First-principles data

compound	space group	case	method	remark	γ<sub>surf</sub> [J/m²]
Ba<sub>4</sub>N<sub>2</sub>HBr(11-20) surface	R-3m	10.0 Å film	HISS	doubtful: it includes the strain energy of another functional's geometry	0.53
Hf2ZnC	R-3m	(11-20) surface, 9.7 Å film	hybrid DFT (HSE06)	doubtful: it includes the strain energy of another functional's geometry	2.44
BaAg2	P6/mmm	(11-20) surface, 14.4 Å film	DFT (r2SCAN)	-	0.66
Cu<sub>3</sub>Ir(100) surface	P4/nmm	4.0 Å film	DFT (PBEsol)	-	2.29
Al<sub>6</sub>Cu(101) surface	I4/mmm	8.4 Å film	DFT (PBEsol)	-	1.23
La6P5S	C2/m	(010) surface, 6.3 Å film	r²SCAN+D4	-	1.58
Al<sub>2</sub>InB<sub>2</sub>As<sub>5</sub>(010) surface	Cm	7.5 Å film	SevenNet-0+D3(BJ) (machine-learned potential)	-	0.65
RuLa(11-20) surface	P6<sub>3</sub>/mmc	9.7 Å film	PET-MAD-S 1.6 (machine-learned potential)	-	1.02
Sc<sub>2</sub>SbS(11-20) surface	R3m	7.4 Å film	hybrid DFT (HSE06)	doubtful: it includes the strain energy of another functional's geometry	0.92
Al<sub>2</sub>CuSc<sub>3</sub>(101) surface	P4/mmm	9.2 Å film	DFT (r2SCAN)	-	1.60
ZnPt<sub>7</sub>Si<sub>2</sub>(100) surface	I4/mmm	3.9 Å film	MACE-MPA-0 (machine-learned potential)	-	1.61
Al<sub>2</sub>Ca<sub>3</sub>Ge<sub>4</sub>(110) surface	C2/m	7.7 Å film	DFT (PBEsol)	-	0.89